{"formula": "nickel monoaluminide (NiAl)", "sg": "Pm-3m", "case": "self-supporting film (orientation (110), thickness 3.04 nm), slab of 15 atomic layers, ordered N adlayer (8.6 atoms/nm²) on the top surface", "xc": "DFT-r2SCAN", "remark": "the adsorbed layer is unstable against desorbing as molecules", "separation of atomic planes 1 and 2 from the top after relaxation [angstrom]": 2.111, "separation of atomic planes 2 and 3 from the top after relaxation [angstrom]": 2.033, "separation of atomic planes 3 and 4 from the top after relaxation [angstrom]": 2.023}